Simulation summary

Formula  System  Method  Remark  +1/0 trap level above the valence band edge of 4H-SiC [eV]  -1/-2 trap level above the valence band edge of 4H-SiC [eV]
C on Si's site near the interface of nitrided SiO2 on 4H-SiC(11-20)  3.7 Å into the 4H-SiC from interface 2, at a site bonded to 4 C  TASK  one site in one model; one charge is only metastable; the same calculation in HSE06 missed its lab check  -0.26  3.12